Simulation summary

Within r2SCAN+rVV10, a Co atom (bonded to 5 C and Co; one of 2 alike) of intact adsorbed dicobalt hexacarbonyl tert-butylacetylene on bare monoclinic HfO2(-111) (coverage 0.76 per nm²) (remark: at best metastable, as a reacted form is lower) is found to have a d_min(Co–C) of 1.72 Å, a longest Co-C bond distance of 1.93 Å, a Co–Co bond length of 2.47 Å and a height above the topmost non-hydrogen atom of the adsorbate-free surface of 2.7 Å.
A Co atom (in C11H10Co2O5; bonded to 4 C and Co, and to Ir of the surface) of the adsorbed product of the step CCTBA → CO* + C11H10Co2O5* (CCTBA dissociates at its Co-C bond) on bare Ir(111) surface (at a coverage of 0.98/nm²) was studied in r2SCAN+rVV10 (remark: the product may have lower forms), where its d_min(Co–C) equals 1.88 Å, its longest Co-C bond distance equals 1.99 Å, its Co–Co bond length equals 2.49 Å, its Co(adsorbate)-Ir(surface) bond distance equals 2.73 Å and its height above the topmost non-hydrogen atom of the adsorbate-free surface equals 2.3 Å.